Computed values

When monoclinic Pd8Bi3P [Cm] is calculated with HSE06 hybrid DFT (remark: doubtful: the cell and its end members may not have kept one structure), the formation energy referenced to the Cmc21 phases of Pd2P and Pd2Bi is -6.765 meV/atom.

We ran PET-MAD-S 1.6 (machine-learned potential) on monoclinic Pd8BiP3 [Cm] (remark: doubtful: the cell and its end members may not have kept one structure) and found that its formation energy referenced to the Cmc21 phases of Pd2P and Pd2Bi is -11.43 meV/atom.